Calculated properties

P21/c XeF4(10-2) on Cc BiScO3(010) | r2SCAN+rVV10 with HSE06 band edges (remark: this method missed its lab check) | conduction band offset of XeF4 with respect to BiScO3: -0.12 eV
CoZr on top of a-SiO2 | DFT-r2SCAN (remark: a learned potential made the glass) | work of adhesion Wad for rigid separation: 1.913 J m⁻²
Nd4Ni3O8 [#139] | r2SCAN+U shifted to the HSE06 gap | refractive index in the long-wavelength limit: 2.44 | electronic contribution to the dielectric constant: 6.02 | refractive index at 589 nm: 1.79 | static electronic birefringence: 0.451 | birefringence Δn at 589 nm: 2.617 | direct absorption edge (α = 1 μm⁻¹): 1.84 eV
WCrRuPt [#47] | DFT-r2SCAN | electric field gradient Vzz at W: -2.78 ×10²¹ V/m²
MnV(PO4)2F2 [#2] | r2SCAN+U | rms vibrational amplitude of Mn in the a direction at 298 K: 0.087 Å | Mn rms displacement from equilibrium along b, ⟨u_b²⟩^(1/2), at 298 K: 0.064 Å | u_rms of Mn along c at 298 K: 0.072 Å | rms vibrational amplitude of V in the a direction at 298 K: 0.065 Å | V rms displacement from equilibrium along b, ⟨u_b²⟩^(1/2), at 298 K: 0.086 Å | u_rms of V along c at 298 K: 0.072 Å
Bi2Se2S [#160] | HSE06 + spin-orbit coupling | intrinsic Seebeck coefficient along the c axis at 600 K: 122 μV K⁻¹
Ti4RhIr2 [#166], Ir-193 Mossbauer data | DFT-r2SCAN | Ir quadrupole splitting: 0.42 mm/s | electric field gradient Vzz at Ir: 2.70 ×10²¹ V/m² | EFG asymmetry parameter η at the Ir site: 0.00
Fe5IrSi2 [#115] | DFT-r2SCAN | Young's modulus: 172 GPa
LaAu2Ga [#194] | DFT-r2SCAN | modulus of the gold nuclear quadrupole coupling e²Qq/h: 94.5 MHz | highest-frequency Au NQR line: 47.3 MHz
RbNp(AsO4)2 [#148] | DFT-r2SCAN | calculated fundamental gap including spin–orbit effects: 0.93 eV
copper indium diselenide (CuInSe2) [#156] | r2SCAN+rVV10 | per-axis rms displacement of Cu atoms from equilibrium at 298 K: 0.149 Å | per-axis rms displacement of In atoms from equilibrium at 298 K: 0.120 Å | per-axis rms displacement of Se atoms from equilibrium at 298 K: 0.117 Å
Cr2Pt9Sb [#123] | DFT-r2SCAN | electric field gradient Vzz at Cr: -0.01 ×10²¹ V/m²
Sb(0001) contact to single-layer BiOCl | r2SCAN+rVV10 with HSE06 band edges (remark: this method failed a lab check: a barrier's change between two contacts, against spectra) | electron injection barrier: -0.119 eV
CsEu2F7 [C2/m] | DFT-r2SCAN | occupation n_2p per F atom: 5.6 | centre of gravity of the occupied F 2p states with respect to the top of the valence band: -2.64 eV
ScPSe3S [P-1], S vacancy | r2SCAN+rVV10 with HSE06 band edges (remark: further charges may be stable) | number of unpaired electrons (q = +2): 0.00 | number of unpaired electrons (q = +1): 1 | number of unpaired electrons (q = 0): 0.00
GdOs2B2 [#70] | DFT-r2SCAN | modulus of the osmium nuclear quadrupole coupling e²Qq/h: 668 MHz | highest-frequency Os NQR line: 356 MHz